Task: estimate the DFT-r2SCAN result for GeSi11 in C2, monoclinic.
Answer: mean atomic volume 20.3 Å³/atom

Q: What does PET-OMAD-S (machine-learned potential) give for ordered In0.5Ga0.5N in P-4m2, tetragonal?
A: The mean atomic volume is 13.3 Å³/atom.